With HSE06 ΔSCF on r2SCAN geometries, we obtain for an O atom (of a hydroxyl; neighbours Ga at 1.96 Å (which has 5 O), Zn at 2.07 Å (5 O), In at 2.55 Å (5 O); H at 1.000 Å; 1.0 Å from the defect) at interstitial H (charge -1; as a hydroxyl; nearest metals Ga at 2.6 Å, Zn at 2.6 Å, Zn at 2.8 Å, In at 2.9 Å and In at 3.1 Å) in InGaZnO$_{4}$ (amorphous) (remark: a learned potential made the glass; metals trap two of the electrons, and in HSE06 such forms are almost never as stable as charge +1; without the cell's charged background, about 0.2 eV higher per unit of positive charge) a core-level O 1s binding-energy shift (relative to its element's mean in the defect-free film) of 0.48 eV.
With HSE06 ΔSCF on r2SCAN+rVV10 geometries, we obtain for an O atom (in C2H3O2; bonded to C, and to Hf of the surface) of reacted acetic acid (split into C2H3O2 (on Hf) and H (on O)) on hydroxylated monoclinic HfO$_{2}$(001) surface (7.6 bridging OH/nm²) (at a coverage of 0.95/nm²) (remark: not checked against measurements; other products may be lower) a core-level O 1s binding-energy shift (relative to O bonded to C in gaseous AcOH) of -1.45 eV.
With HSE06 ΔSCF on r2SCAN+rVV10 geometries, we obtain for an O atom (in C2H4O2; bonded to C, and to Si of the surface) of reacted acetic acid (turned into C3H7O2 (with CH3 from the slab, on Si)) on SiO$_{2}$ (amorphous, Si-CH$_{3}$ coverage 4.1 nm⁻²) (at a coverage of 0.69/nm²) (remark: not checked against measurements; one small patch, and a learned potential made the glass; other products may be lower) a core-level O 1s binding-energy shift (relative to O bonded to C in gaseous AcOH) of -1.49 eV.
With PBEsol ΔSCF on r2SCAN geometries, we obtain for an O atom (bonded to 3 Hf at 2.04 to 2.13 Å; 2.6 Å from the defect's centre; 4.3 Å into the monoclinic HfO2(010) from the electrode's outer plane) at F on O's site (2.1 Å into the monoclinic HfO2(010) from the electrode's outer plane) in a stack of TiN(001)/HfO$_{2}$(010)/TiN(001) heterostructure with HfO$_{2}$ in the monoclinic phase (remark: atoms' shifts narrowly missed their lab check; one small model of the interface; the stack has a lower, rebuilt form; includes a wider rearrangement of the stack; atoms move off their sites) a core-level O 1s binding-energy shift (relative to the same atom without the defect) of 1.18 eV, an initial-state part of the O 1s shift (relative to the same atom without the defect) of 1.12 eV and a final-state (screening) part of the O 1s shift (relative to the same atom without the defect) of 0.06 eV.
Calculations on an O atom (bonded to 1 Si at 1.61 Å and 1 Hf at 2.01 Å with an angle of 141°; 0.1 Å into the amorphous SiO2 from the SiO2/HfO2 interface nearest the channel's lower face) in a stack of HfO$_{2}$ on SiO$_{2}$/Si(001) with r2SCAN ΔSCF on HSE06 geometries (remark: atoms' shifts narrowly missed their lab check; one small model of the interface) yield a core-level O 1s binding-energy shift (relative to the mean line inside the amorphous SiO2 on the channel's upper face) of -1.36 eV.
Calculations on an O atom (neighbours Zn at 1.91 Å (which has 4 O), Zn at 1.92 Å (4 O), In at 2.19 Å (4 O), Zn at 2.25 Å (4 O); 2.25 Å from the defect) at an O vacancy holding one H (charge +1; as H on metal; the missing O was bonded to 1 In, 1 Ga and 1 Zn; nearest metals Ga at 1.8 Å, In at 2.1 Å, Zn at 2.5 Å, Ga at 2.8 Å and Zn at 3.4 Å) in a-InGaZnO (In:Ga:Zn = 1:2:1) with HSE06 ΔSCF on r2SCAN geometries (remark: not checked against measurements; a learned potential made the glass; without the cell's charged background, about 0.2 eV higher per unit of positive charge) yield a core-level O 1s binding-energy shift (relative to its element's mean in the defect-free film) of -0.14 eV.
With r2SCAN ΔSCF, we obtain for C on O's site next to interstitial H in HfZrO4 (Pc) (polar orthorhombic phase, Hf and Zr in alternate (001) planes, charge -3, on the O site with 2 Hf at 2.13 to 2.25 Å and 2 Zr at 2.13 to 2.26 Å, atom: O with 2 Hf at 2.05 to 2.30 Å, 2 Zr at 2.18 to 2.35 Å and 3 O at 2.47 to 2.52 Å, 2.2 Å from the defect) (remark: such values missed their lab check) a core-level O 1s binding-energy shift (relative to the same site in the perfect crystal) of -0.57 eV, a core-level O 1s binding-energy shift (relative to the mean over O's sites in the perfect crystal) of -0.79 eV, an initial-state part of the O 1s shift (relative to the same site in the perfect crystal) of -0.42 eV and a final-state (screening) part of the O 1s shift (relative to the same site in the perfect crystal) of -0.15 eV.
With PBEsol ΔSCF on r2SCAN geometries, we obtain for substitutional vanadium on the Al site in sapphire (Al$_{2}$O$_{3}$) (charge +2, atom: O with 1 V at 1.77 Å and 3 Al at 1.93 to 2.13 Å, 1.8 Å from the defect) (remark: such values missed their lab check) a core-level O 1s binding-energy shift (relative to the perfect crystal) of 1.22 eV.